According to vdW-DF-C09, LaY2Au2Zn [I4mm] (remark: doubtful: it includes the strain energy of another functional's geometry) has a mixing enthalpy with respect to P4/mmm Y3Au2Zn and P4/mmm La3Au2Zn of 17.58 meV atom⁻¹.